Calculated properties

At the DFT-HSE06 level, Sb on Si's site next to interstitial C in diamond cubic Si in Fd-3m (charge +2, spin 1/2, about Cs symmetry, nucleus: Si with 4 Si at 2.33 to 2.36 Å, 3.36 Å from the atom with the most spin, mean of 2 alike) (remark: the isotropic part lacks core polarization) shows a principal ²⁹Si hyperfine value (smallest in size) of -14.9 MHz, a principal ²⁹Si hyperfine value (middle in size) of -15.3 MHz and a principal ²⁹Si hyperfine value (largest in size) of -30.7 MHz.